Simulation summary

Sn₃SSeTe (space group C2), C2 ordering, 71% unlike pairs
functional: GGA-PBEsol
remark: doubtful: it relaxed to a cell whose proportions differ from the given one's by over 8%
energy relative to the Imm2 order: -2.003 meV/atom